First-principles data

Crystal  Space group  Functional  ΔH_f [eV atom⁻¹]
ordered InP0.8Sb0.2  No. 119  PET-OMat-S (machine-learned potential)  -0.18